Formula & Space group & Functional & Result \\
\hline
TiNi6Ga & P4/mmm & r2SCAN meta-GGA & abs(CQ) for Ga 0.859 MHz; highest-frequency Ga NQR line 0.429 MHz \\
rhombohedral KPaS₂ & R3̄m, no. 166 & r²SCAN+rVV10 & abs(CQ) for S 0.508 MHz; highest-frequency S NQR line 0.285 MHz \\
orthorhombic Rb₂AuSb & Cmcm, no. 63 & r²SCAN+rVV10 & abs(CQ) for Sb 189 MHz; highest-frequency Sb NQR line 56.8 MHz \\
K2NpI4Cl2 & C2/m & r²SCAN+U & abs(CQ) for I 219 MHz; highest-frequency I NQR line 62.1 MHz; Cl-site Vzz 3.40 ×10²¹ V/m²; EFG asymmetry parameter η at the Cl site 0.04; abs(CQ) for Cl 6.72 MHz; highest-frequency Cl NQR line 3.36 MHz \\
orthorhombic Tl₃I₂Br & Immm, no. 71 & r²SCAN+rVV10 & abs(CQ) for Br 10.8 MHz; highest-frequency Br NQR line 6.09 MHz \\
Mg5InGa & C2/c & r2SCAN meta-GGA & abs(CQ) for Ga 34.4 MHz; highest-frequency Ga NQR line 17.4 MHz \\
hexagonal Sc₃Pd₂Ag₃ & P6̄2m, no. 189 & r2SCAN meta-GGA & abs(CQ) for Pd 157 MHz; highest-frequency Pd NQR line 47.0 MHz; Ag-site Vzz 9.78 ×10²¹ V/m²; EFG asymmetry parameter η at the Ag site 0.10 \\
hexagonal MgCuIn & P6̄2m, no. 189 & r2SCAN meta-GGA & abs(CQ) for In 168 MHz; highest-frequency In NQR line 27.9 MHz \\
Ti6VBi & Amm2 & r2SCAN meta-GGA & abs(CQ) for Bi 42.8 MHz; highest-frequency Bi NQR line 6.95 MHz \\
trigonal K₂GeF₆ & - & r2SCAN meta-GGA & abs(CQ) for Ge 4.56 MHz; highest-frequency Ge NQR line 0.760 MHz; F-site Vzz 13.2 ×10²¹ V/m²; EFG asymmetry parameter η at the F site 0.10 \\
CaMoF6 & R-3 & r²SCAN+U & abs(CQ) for Mo 9.32 MHz; highest-frequency Mo NQR line 2.80 MHz; F-site Vzz 8.56 ×10²¹ V/m²; EFG asymmetry parameter η at the F site 0.34 \\
Sr2YAsO6 & R-3 & r2SCAN meta-GGA & abs(CQ) for O 5.51 MHz; highest-frequency O NQR line 1.65 MHz \\
tetragonal MgZr₂TiC & P4/mmm, no. 123 & r2SCAN meta-GGA & abs(CQ) for Zr 87.4 MHz; highest-frequency Zr NQR line 26.2 MHz; Ti-site Vzz -12.3 ×10²¹ V/m²; EFG asymmetry parameter η at the Ti site 0.00; abs(CQ) for Ti 73.6 MHz; highest-frequency Ti NQR line 15.8 MHz \\
rhombohedral BaLa₂Ni & R3̄m, no. 166 & r2SCAN meta-GGA & abs(CQ) for La 17.0 MHz; highest-frequency La NQR line 3.64 MHz; Ni-site Vzz -0.57 ×10²¹ V/m²; EFG asymmetry parameter η at the Ni site 0.00; abs(CQ) for Ni 2.22 MHz; highest-frequency Ni NQR line 1.11 MHz \\
Cs4ZnGe2O7 & P-1 & r2SCAN meta-GGA & abs(CQ) for Ge 47.8 MHz; highest-frequency Ge NQR line 7.67 MHz \\
Cu3GeBr2F6 & C2/m & r²SCAN+U & abs(CQ) for Br 172 MHz; highest-frequency Br NQR line 86.4 MHz \\
rhombohedral La₂CoPtO₆ & R3̄, no. 148 & r²SCAN+U & abs(CQ) for Co 92.0 MHz; highest-frequency Co NQR line 19.7 MHz; O-site Vzz 11.4 ×10²¹ V/m²; EFG asymmetry parameter η at the O site 0.14; abs(CQ) for O 7.05 MHz; highest-frequency O NQR line 2.11 MHz \\
orthorhombic Mg₂Cu₂Zn & Immm, no. 71 & r2SCAN meta-GGA & abs(CQ) for Cu 23.6 MHz; highest-frequency Cu NQR line 13.4 MHz; Zn-site Vzz 6.97 ×10²¹ V/m²; EFG asymmetry parameter η at the Zn site 0.63; abs(CQ) for Zn 20.6 MHz; highest-frequency Zn NQR line 5.78 MHz \\
Tl3NiMn2Cl9 & P-3m1 & r²SCAN+U & abs(CQ) for Mn 0.513 MHz; highest-frequency Mn NQR line 0.154 MHz \\
HfTi2Se6 & P-31m & r²SCAN+rVV10 & abs(CQ) for Ti 11.5 MHz; highest-frequency Ti NQR line 2.46 MHz; Se-site Vzz -3.37 ×10²¹ V/m²; EFG asymmetry parameter η at the Se site 0.71 \\
rhombohedral Rb₂Pt(IO₃)₆ & R3̄, no. 148 & r2SCAN meta-GGA & abs(CQ) for I 910 MHz; highest-frequency I NQR line 268 MHz \\
trigonal ScCu₂As₂ & P3̄m1, no. 164 & r2SCAN meta-GGA & abs(CQ) for Cu 3.55 MHz; highest-frequency Cu NQR line 1.78 MHz; As-site Vzz 2.25 ×10²¹ V/m²; EFG asymmetry parameter η at the As site 0.00; abs(CQ) for As 16.9 MHz; highest-frequency As NQR line 8.45 MHz \\
orthorhombic SrMg₁₀Pd₂ & Fmmm, no. 69 & r2SCAN meta-GGA & abs(CQ) for Pd 131 MHz; highest-frequency Pd NQR line 38.2 MHz \\
trigonal Cs₂GdYTe₄ & P3̄m1, no. 164 & r²SCAN+rVV10 & abs(CQ) for Gd 23.7 MHz; highest-frequency Gd NQR line 11.9 MHz; Y-site Vzz 0.45 ×10²¹ V/m²; EFG asymmetry parameter η at the Y site 0.00 \\
tetragonal RbK₂AsO₄ & I4̄2m, no. 121 & r2SCAN meta-GGA & abs(CQ) for K 7.12 MHz; highest-frequency K NQR line 3.56 MHz; As-site Vzz 0.90 ×10²¹ V/m²; EFG asymmetry parameter η at the As site 0.00; abs(CQ) for As 6.79 MHz; highest-frequency As NQR line 3.40 MHz \\
La2Mn2Cu15 & R-3m & r2SCAN meta-GGA & abs(CQ) for Mn 31.7 MHz; highest-frequency Mn NQR line 9.51 MHz \\
orthorhombic BaCaCuSb₂ & Cmc2₁, no. 36 & r²SCAN+rVV10 & abs(CQ) for Ca 0.795 MHz; highest-frequency Ca NQR line 0.154 MHz; Cu-site Vzz -1.36 ×10²¹ V/m²; EFG asymmetry parameter η at the Cu site 0.71; abs(CQ) for Cu 7.25 MHz; highest-frequency Cu NQR line 3.92 MHz \\
orthorhombic HfTaCo & Fmmm, no. 69 & r2SCAN meta-GGA & abs(CQ) for Ta 621 MHz; highest-frequency Ta NQR line 132 MHz; Co-site Vzz 0.93 ×10²¹ V/m²; EFG asymmetry parameter η at the Co site 0.44; abs(CQ) for Co 9.48 MHz; highest-frequency Co NQR line 1.99 MHz \\
rhombohedral Ba₄CaMn₂MoO₁₂ & R3m, no. 160 & r²SCAN+U & abs(CQ) for Mo 1.78 MHz; highest-frequency Mo NQR line 0.534 MHz \\
tetragonal Ba₂ScMoO₆ & I4/mmm, no. 139 & r²SCAN+U & abs(CQ) for Sc 10.7 MHz; highest-frequency Sc NQR line 2.29 MHz; Mo-site Vzz 5.53 ×10²¹ V/m²; EFG asymmetry parameter η at the Mo site 0.01; abs(CQ) for Mo 2.94 MHz; highest-frequency Mo NQR line 0.882 MHz \\
tetragonal LiSrMgSn₂ & I4̄m2, no. 119 & r2SCAN meta-GGA & abs(CQ) for Sr 16.8 MHz; highest-frequency Sr NQR line 2.80 MHz; Mg-site Vzz -0.70 ×10²¹ V/m²; EFG asymmetry parameter η at the Mg site 0.00; abs(CQ) for Mg 3.35 MHz; highest-frequency Mg NQR line 1.01 MHz \\
tetragonal SrNb₂As₂ & I4/mmm, no. 139 & r2SCAN meta-GGA & abs(CQ) for Nb 55.1 MHz; highest-frequency Nb NQR line 9.19 MHz; As-site Vzz 2.12 ×10²¹ V/m²; EFG asymmetry parameter η at the As site 0.00; abs(CQ) for As 16.0 MHz; highest-frequency As NQR line 7.98 MHz \\